compound & space group & system & theory & remark & work function [eV] \\
\hline
half-Heusler RuZrSb & - & (110) surface, film thickness 11.1 Å & r²SCAN+SOC & - & 3.86 \\
Mg5Bi & P-62m & (10-10) surface, 9.6 Å film & AM05 & - & 2.89 \\
AuZn & P213 & (001) surface, 5.0 Å film & vdW-DF3-opt1 & - & 4.87 \\
In$_2$PdLa & #63 & (001) surface, film thickness 18.7 Å & DFT (PBEsol) & - & 3.94 \\
IrFeLaSi$_2$ & #119 & (100) surface, film thickness 12.2 Å & BLYP & doubtful & 3.20 \\
Zn$_4$PdPt & #12 & (100) surface, film thickness 16.2 Å & r2SCAN meta-GGA & - & 3.92 \\
AlNiRuMg & #216 & (110) surface, film thickness 16.8 Å & HSE06 hybrid DFT & - & 4.37 \\
Pd$_3$Fe & #139 & (100) surface, film thickness 3.8 Å & r2SCAN meta-GGA & - & 4.63 \\
GaBa & #194 & (11$\bar{2}$0) surface, film thickness 16.8 Å & HSE06 hybrid DFT & - & 2.64 \\
RhIr$_5$ & #38 & (110) surface, film thickness 6.9 Å & BLYP & - & 4.44 \\
Sn$_2$AlTi$_5$ & #140 & (100) surface, film thickness 10.5 Å & r²SCAN+D3(BJ)-ATM & - & 4.33 \\
SbSe$_2$ & #166 & 2D slab, 4 ML & r²SCAN+rVV10 & doubtful: the result may have an error that comes from the set-up or the analysis & 5.46 \\
Au$_6$MgBa$_2$Si & #166 & (11$\bar{2}$0) surface, film thickness 10.1 Å & r²SCAN+SOC & - & 3.93 \\
Ga$_4$Ca$_3$Si$_2$ & #12 & (110) surface, film thickness 7.8 Å & r2SCAN meta-GGA & - & 4.06 \\
Ti$_2$HfSi$_2$ & #127 & (101) surface, film thickness 9.0 Å & DFT (PBEsol) & - & 3.73 \\
Y$_3$Te$_2$Se & #139 & (110) surface, film thickness 8.9 Å & DFT-LDA & - & 3.03 \\
ordered FeGe$_{0.5}$Si$_{0.5}$ & #123 & (110) surface, film thickness 7.9 Å & DFT-LDA & - & 4.88 \\
V2Ru & Cmcm & (001) surface, 8.4 Å film & DFT (PBEsol) & - & 4.83 \\
Pd$_3$PtP & #12 & (100) surface, film thickness 10.9 Å & r²SCAN+SOC & - & 4.70 \\
CoCu8 & I4/mmm & (001) surface, 5.3 Å film & HSE06 hybrid DFT & - & 4.44 \\
Au$_3$Zr$_2$Mg & #123 & (101) surface, film thickness 11.9 Å & HSE06 hybrid DFT & - & 3.89 \\
V3Ru5 & Pbam & (100) surface, 7.8 Å film & vdW-DF-C09 & - & 4.04 \\
SrLaSi3 & Cmcm & (001) surface, 14.1 Å film & DFT (PBEsol) & - & 3.15 \\
Fe$_9$Ge & #12 & (010) surface, film thickness 6.0 Å & HSE12s & - & 4.42 \\